DFT results

[DD-RSH-CAM] In2TeSe4 in I4/m, missing selenium atom: (0/2+) CTL above the VBM = 0.71 eV, (0/2+) CTL below the CBM = 1.48 eV, (2-/0) CTL above the VBM = 1.85 eV, (2-/0) CTL below the CBM = 0.34 eV
[HSE06] β-silicon nitride in P63/m, interstitial arsenic atom (remark: further charges may be stable): (-/0) CTL above the VBM = 3.34 eV, (-/0) CTL below the CBM = 2.43 eV, (3-/-) CTL above the VBM = 4.47 eV, (3-/-) CTL below the CBM = 1.30 eV